Calculated properties

Compound	Symmetry	Case	Method	Specific surface energy [J m⁻²]
HfNbAg	P4/nmm	(001) surface, 9.6 Å film	GAM	3.46